Calculated properties

formula  space group  case  functional  result  experiment
AuLa  Cmcm, No. 63  (010) facet  r2SCAN  NH3 adsorption energy ΔE_ads in the molecular state from r2SCAN -0.80 eV  -
niobium trisulfide (NbS3)  P2_1/m, No. 11  -  r2SCAN+D4  ρ 4.08 g/cm3; energy above the convex hull of competing phases 52 meV/atom; DOS at the Fermi level 0.20 per eV per atom  NbS3 (distorted ZrSe3 type, P-1): density = 4.143 g/cm³
Fe2GeNi8  C2/m, No. 12  -  r2SCAN  enthalpy of formation -0.11 eV/atom  -
As32Be16Ge15Sb  P-4, No. 81  -  r2SCANh  enthalpy of formation -0.23 eV/atom  -